formula, space group, case, theory, result
stannite-type Cu₂CdGeTe₄, -, "+1.6% strain along the [001] axis, no transverse cell relaxation", PET-OMat-S+D3(BJ) (machine-learned potential), frequency of the lowest Γ-point optical mode (negative values denote imaginary frequencies) 33.98 cm-1
WAs₂, "C2/m, No. 12", -, DFT-r2SCAN, frequency of the lowest Γ-point optical mode (negative values denote imaginary frequencies) 120.3 cm-1
Hf2Zr2Al3, P6/mmm, -, DFT-PBEsol, frequency of the lowest Γ-point optical mode (negative values denote imaginary frequencies) 97.62 cm-1; basal-plane resistivity due to electron-phonon scattering at 300 K 33.78 uOhm cm; phonon-induced electrical resistivity in the c direction at 300 K 21.03 uOhm cm; electron-phonon coupling parameter 0.332; electronic mean free path at T = 300 K 6.201 nm
GaSeCl, "P2₁/m, No. 11", keeping the GaSCl lattice, HSE06+D3, frequency of the lowest Γ-point optical mode (negative values denote imaginary frequencies) 56.46 cm-1
Sc₃Se₂S₂, "C2/m, No. 12", "+3% (001) biaxial strain, out-of-plane dimension fixed", DFT-HSE06, frequency of the lowest Γ-point optical mode (negative values denote imaginary frequencies) 97.92 cm-1
HfRhBi, F-43m, -, SevenNet-l3i5+D3(BJ) (machine-learned potential), frequency of the lowest Γ-point optical mode (negative values denote imaginary frequencies) 137.4 cm-1
SnSTe, "C2/m, No. 12", ε_biax = +1.6% in the (100) plane, rev-vdW-DF2, frequency of the lowest Γ-point optical mode (negative values denote imaginary frequencies) 52.31 cm-1
ordered Mg₀.₅Zn₀.₅Se₀.₇₅Te₀.₂₅, "Pm, No. 6", -, DFT-PBEsol, frequency of the lowest Γ-point optical mode (negative values denote imaginary frequencies) 45.60 cm-1; mean high-frequency relative permittivity 6.345; mean long-wavelength refractive index 2.519
LiInTe₂, "P-3m1, No. 164", -1.5% [11-20] uniaxial strain, DFT-r2SCAN, frequency of the lowest Γ-point optical mode (negative values denote imaginary frequencies) 82.18 cm-1
Cr₄Pd, "Fmmm, No. 69", keeping the V₄Pd lattice, DFT-PBEsol, frequency of the lowest Γ-point optical mode (negative values denote imaginary frequencies) -80.32 cm-1
BaSrMgAs₂, "Cmc2₁, No. 36", P = 0.5 GPa, DFT-PBEsol, frequency of the lowest Γ-point optical mode (negative values denote imaginary frequencies) 63.98 cm-1
ReInAl₂, "I4/mmm, No. 139", keeping the MnInAl₂ lattice, DFT-PBEsol, frequency of the lowest Γ-point optical mode (negative values denote imaginary frequencies) 70.61 cm-1